Calculated properties

| crystal | system | functional | remark | energy change from the stoichiometric interface (relative to O2 at 0 K, uncorrected) [eV per O removed] |
|---|---|---|---|---|
| a shorted capacitor of polar (Pca21) HfO2 (001) between W(110) electrodes | 8 cation planes thick, bcc W strained to fit the film, abrupt single-domain model, polarization counted from cubic fluorite, with 1/2 O removed for each outermost cation at its top interface, polarized toward the top interface | RPBE on r²SCAN+rVV10 geometries | not checked against measurements; includes any change in the interface's reconstruction | 4.03 |